[r²SCAN+rVV10] Co(SCN)2 (C2/m, no. 12): formation energy = 0.1 eV per atom; vs observed: formation enthalpy 101 kJ/mol, or 0.15 eV/atom (298 K)
[r²SCAN+rVV10 shifted to the HSE06 gap] Ca2MgBi2 (Ibam, no. 72): long-wavelength refractive index = 3.24, ε_inf = 10.5, real part of the complex refractive index at 589 nm = 4.31, long-wavelength refractive-index anisotropy = 0.071, double refraction for 589 nm light = 0.157, direct absorption onset at α = 1 μm⁻¹ = 1.59 eV
[DFT-r2SCAN] ScIr2Ga (P4/mmm, no. 123): Sc-3d N(E_F) per eV per Sc atom = 0.080, Ir-5d N(E_F) per eV per Ir atom = 0.16, Ga-4s N(E_F) per eV per Ga atom = 0.036, Ga-4p N(E_F) per eV per Ga atom = 0.090
[r²SCAN+rVV10] Ba2Pd3AuBi4 (P-4m2, no. 115): formation energy = -0.7 eV per atom
[DFT-r2SCAN] Ti3CuIn (C2/m, no. 12): ρλ figure of merit along the worst transport axis = 49.7 ×10⁻¹⁶ Ω m²
[r²SCAN+U shifted to the HSE06 gap] Mn2(CO3)3 (P1, no. 1): calculated blueshift of the absorption onset from the bandgap = 0.09 eV, direct absorption onset at α = 10 μm⁻¹ = 2.52 eV, direct absorption coefficient at 589 nm = 0.00 per μm, ideal solar conversion efficiency of a 0.5 micron thick PV cell without phonon-assisted absorption = 13.3 %
[DFT-r2SCAN] Ca6GeO8 (Fm-3m, no. 225): energy separation ΔE to the next valence band = 0.00 eV
[DFT-HSE06] LiCdRuF6 (P-31c): magnitude of the largest Ru magnetic moment within atomic spheres = 0.67 μ_B
[DFT-r2SCAN] Fe2Co (P-3m1): net magnetic moment μ = 2.4 μ_B/atom
[DFT-r2SCAN] TlNbO4 (P2/c, no. 13): energy above the convex hull = 0.0 meV per atom, cohesive energy per atom = 5.35 eV per atom, crystal density = 7.80 g/cc, heat of formation with spin-orbit effects included = -2.022 eV per atom
[DFT-r2SCAN] CaY2Ge4O12 (Cmme, no. 67): magnitude of C_Q(Ge) = 51.0 MHz, position of the highest-frequency peak in the germanium NQR spectrum = 8.31 MHz
[r²SCAN+rVV10] Cr2PaSe6 (C2/m): absolute local spin moment on Cr including SOC = 2.83 μ_B, net spin moment with SOC = 5.55 μB per formula unit
[DFT-r2SCAN] Fe6Ga2C (P4/mmm): C 2p orbital occupancy per atom = 3.6, occupied C 2p band center relative to the Fermi level = -5.15 eV
[DFT-HSE06] Rb3AlBi2 (Ibam, no. 72): calculated band gap = 0.6 eV
[r²SCAN+rVV10 shifted to the HSE06 gap] Rb4Dy3NpS8 (R-3m, no. 166) (remark: 4f levels left out): calculated blueshift of the absorption onset from the bandgap = 0.05 eV, direct absorption onset at α = 10 μm⁻¹ = 4.30 eV, direct absorption coefficient at 589 nm = 3.5 per μm, ideal solar conversion efficiency of a 0.5 micron thick PV cell without phonon-assisted absorption = 24.2 %
[DFT-r2SCAN] YMg3Rh8 (R3m, no. 160): elastic constant C11 = 266 GPa, elastic constant C12 = 124 GPa, elastic constant C13 = 110 GPa, elastic constant C33 = 273 GPa, elastic constant C44 = 58.8 GPa, elastic constant C14 = -18.0 GPa